| Formula | Symmetry | System | Functional | Remark | Surface formation energy [J/m2] |
|---|---|---|---|---|---|
| KSnH(010) surface | P21/m, monoclinic | 6.9 Å thick layer | r²SCAN | - | 0.31 |
| Au3Ag(0001) surface | P63/mmc, hexagonal | 9.6 Å thick layer | r²SCAN+rVV10 | doubtful: it includes the strain energy of another functional's geometry | 1.15 |
| In2Se | P-3m1 | (10-10) surface, 10.5 Å film | HSE06 | doubtful: it includes the strain energy of another functional's geometry | 0.17 |
| Al2NP | R3m | (11-20) surface, 6.9 Å film | LAK | doubtful: it includes the strain energy of another functional's geometry | 0.53 |
| CrSnO4(100) surface | I-4m2, tetragonal | 7.6 Å thick layer | PBEsol | - | 0.77 |
| ZrS2 (zirconium disulfide) | P21/m, monoclinic | (100) face, 4.8 Å thick layer | HSE06 | - | 0.13 |
| RuRh8(100) surface | I4/mmm, tetragonal | 8.0 Å thick layer | PBEsol | - | 2.86 |
| ordered Sn0.5Ge0.5Se0.5Te0.5(010) surface | R3m, rhombohedral | 8.3 Å thick layer | LDA | doubtful: it includes the strain energy of another functional's geometry | 0.40 |
| BaIrGa2 | R-3m | (11-20) surface, 4.3 Å film | HSE06 | doubtful: it includes the strain energy of another functional's geometry | 0.80 |
| TaNb2Mo3(010) surface | Amm2, orthorhombic | 9.6 Å thick layer | r²SCAN+SOC | doubtful: it includes the strain energy of another functional's geometry | 3.25 |
| Co2Ag2Cu(001) surface | C2/m, monoclinic | 5.5 Å thick layer | HSE12s | doubtful: it includes the strain energy of another functional's geometry | 1.02 |
| Ru6Pt(10-11) surface | R-3m, rhombohedral | 9.3 Å thick layer | r²SCAN+SOC | - | 2.90 |
| FeSeS(010) surface | P21/c, monoclinic | 11.0 Å thick layer | PBEsol | - | 1.35 |
| Sc7Ge2Te2(010) surface | Imm2, orthorhombic | 6.9 Å thick layer | BEEF-vdW | doubtful: it includes the strain energy of another functional's geometry | 1.47 |
| In4NP2As(010) surface | Cm, monoclinic | 4.0 Å thick layer | PBEsol | - | 0.49 |
| Ag2Cu3 | R-3m | (10-11) surface, 7.0 Å film | PBEsol | - | 1.31 |
| VCr3(010) surface | Cmcm, orthorhombic | 8.0 Å thick layer | r²SCAN | - | 3.42 |
| ordered Cs0.5K0.5NaTe(10-10) surface | P-3m1, trigonal | 9.3 Å thick layer | r²SCAN | - | 0.50 |
| Ba2AgSbO6 | I4/m | (100) surface, 8.4 Å film | r²SCAN+D4 | - | 1.22 |
| ScFe4Si2(001) surface | P42/mnm, tetragonal | 7.4 Å thick layer | PET-OMat-S (machine-learned potential) | - | 2.38 |
| PbSnSSe(010) surface | P21/m, monoclinic | 6.3 Å thick layer | TM | doubtful: it includes the strain energy of another functional's geometry | 0.45 |
| Sr2CaGa2Ge2(010) surface | Immm, orthorhombic | 6.9 Å thick layer | PET-OMat-S (machine-learned potential) | - | 0.67 |
| SrInAlGe2(11-20) surface | P3m1, trigonal | 8.7 Å thick layer | optB88-vdW | doubtful: it includes the strain energy of another functional's geometry | 0.69 |
| ZrRhGe | Pnma | (010) surface, 6.0 Å film | vdW-DF2 | doubtful: it includes the strain energy of another functional's geometry | 1.37 |
| Ba2SnBi2(100) surface | P4/mbm, tetragonal | 8.4 Å thick layer | r²SCAN+SOC | doubtful: it includes the strain energy of another functional's geometry | 0.41 |
| TiW2NbO8(010) surface | Cmmm, orthorhombic | 10.3 Å thick layer | PBEsol | - | 1.22 |
| Ti5AlPb2(101) surface | I4/mcm, tetragonal | 6.9 Å thick layer | HISS | doubtful: it includes the strain energy of another functional's geometry | 1.65 |
| LaBiO2Se(010) surface | P21/m, monoclinic | 6.1 Å thick layer | HSE06 | - | 0.64 |
| Zr3C(11-20) surface | R-3m, rhombohedral | 6.5 Å thick layer | HSE06 | doubtful: it includes the strain energy of another functional's geometry | 2.13 |
| Ca3Bi2Sb(10-10) surface | P63/mcm, hexagonal | 14.3 Å thick layer | vdW-DF-cx | doubtful: it includes the strain energy of another functional's geometry | 0.77 |
| TiTaW(11-20) surface | P3m1, trigonal | 4.5 Å thick layer | vdW-DF | doubtful: it includes the strain energy of another functional's geometry | 2.39 |
| TaNiCu(11-20) surface | P-6m2, hexagonal | 10.3 Å thick layer | rMS-RPBEl | doubtful: it includes the strain energy of another functional's geometry | 2.55 |